Simulation summary

Task: estimate the DFT-r2SCAN result for the Co₂Fe₇ (011̄1) surface (space group P3̄m1).
Answer: work function Φ 3.89 eV

Task: estimate the r2SCANh result for Al₂CuLiS₄ (space group Pc).
Answer: calculated energy band gap 3.85 eV

Task: estimate the an optimally tuned hybrid with spin-orbit coupling result for Cs₂Te₂Zn (space group Ibam).
Answer: calculated energy band gap 3.57 eV

Q: What does DFT-r2SCAN give for the AuHf (0 0 1) surface (space group P4/nmm) (slab: large)?
A: The energy of hydrogen adsorption with the regularized-restored SCAN (r²SCAN) functional is -0.06 eV.

Q: What does r2SCAN+rVV10 give for the Mo₅SbSnTc₃W₁₀ (0 0 1) surface (space group Amm2)?
A: The E_surf is 0.44 J/m2.

Task: estimate the DFT-r2SCAN result for double perovskite Ba2YBiO6 (space group Fm-3m).
Answer: net magnetic moment μ 0.00 μB/atom

Q: What does DFT-r2SCAN give for Ca2AuBi (space group P21/m)?
A: The shear elastic modulus is 27 GPa and the Young's modulus (Y) is 66 GPa.

Task: estimate the HSEsol result for AgNb₃O₁₀Pb₂ (space group Imm2).
Answer: calculated energy band gap 1.25 eV